## monoclinic CoCu2Ni2 (C2)
GGA-PBEsol results
net magnetic moment μ: 0.5 μB per atom

## Ba2HoTaO6 (Fm-3m)
PBEsol+SOC results
remark: doubtful
maximum atom-resolved spin moment: 3.718 μ_B
maximum absolute site-resolved orbital moment m_orb: 3.079 μ_B

## tetragonal Ag8Rh(100) (I4/mmm), 8.5 Å film
HSE results
remark: doubtful
WF: 4.0 eV

## orthorhombic AlCuSSe (Ama2)
PET-MAD-S 1.6 (machine-learned potential) results
Debye temperature derived from elastic moduli: 322.0 K

## rhombohedral F6NiSn (R-3), substitutional In on the Sn site (InSn), 1 in 4
PBEsol+SOC results
net spin magnetisation per cell: 8.975 μ_B
maximum atom-resolved spin moment: 1.828 μ_B
maximum absolute site-resolved orbital moment m_orb: 0.211 μ_B

## PtAgCu2 (P4/mmm), (110) surface, 7.9 Å film
EV93 results
WF: 4.1 eV

## trigonal InPd3Ti2 (P-3m1), substitutional Zr on the Ti site (ZrTi) (next to 3 In, 8 Pd and 3 Ti), 1 in 12
HSE results
substitution energy E_sub: -0.4 eV

## tetragonal Al2BaGe2(101) (I4/mmm), 16.1 Å film
GGA-PBEsol results
WF: 4.0 eV

## orthorhombic GeSc(001) (Pnma), 8.1 Å film
MVS results
DOS near E_F (about ±0.2 eV): 0.756 states/eV per atom

## triclinic Al6AsPSb4 (P1), substitutional B on the Al site (BAl) (site 6 of 6), 1 in 24
r2SCAN+rVV10 results
substitution energy E_sub: 2.4 eV

## orthorhombic AgInTe2(010) (Pna2_1), 9.1 Å film
HSE results
average nearest-neighbor distance ⟨d_NN⟩: 2.748 Å
slab thickness between the outermost nuclei: 7.754 Å
smallest interatomic separation: 2.674 Å

## CsSnF3 (Pnma), (010) surface, 9.0 Å film
DFT-LDA results
E_vac − E_CBM: 1.7 eV

## Zn3Se2Te (P63mc), (10-10) surface, 3.5 Å film
r²SCAN results
E_surf: 0.3 J/m^2

## tetragonal FeSi2 (P4/mmm)
HISS results
DOS near E_F (about ±0.4 eV): 0.219 states/eV per atom

## hexagonal AsCNbTa (P-6m2)
OFR2 results
DOS near E_F (about ±0.4 eV): 0.339 states/eV per atom

## rhombohedral CMn2Zn (R3m)
r²SCAN results
DOS near E_F (about ±0.2 eV): 0.402 states/eV per atom
avg. Fermi velocity v_F: 3.357 10⁵ m/s
spin polarization near the Fermi level: -41.30 %
maximum atom-resolved spin moment: 2.598 μ_B